MACE-MPA-0 (machine-learned potential) run on rhombohedral ZnCdTe2 [R3m, #160], +1% uniaxial strain along [11-20] finished: strain energy per atom = 0.420 meV atom⁻¹, applied uniaxial stress (σ > 0 for tension) = 0.403 GPa
GFN1-xTB (tight binding) run on NbTi3O8 [C2/m], -2.4% biaxial strain in the (100) plane finished: strain energy per atom = 7.492 meV atom⁻¹, average in-plane stress (σ_xx + σ_yy)/2 (tensile > 0) = -5.587 GPa
PBE+D3(BJ) run on tetradymite-type Sb2SeTe2, +2.4% uniaxial strain along [0001] finished: strain energy per atom = 1.729 meV atom⁻¹, applied uniaxial stress (σ > 0 for tension) = 0.776 GPa
MACE-MPA-0 (machine-learned potential) run on trigonal Ge7Si [P3m1, #156], +1% biaxial strain in the (0001) plane, other dimensions held finished: strain energy per atom = 2.629 meV atom⁻¹, average in-plane stress (σ_xx + σ_yy)/2 (tensile > 0) = 1.776 GPa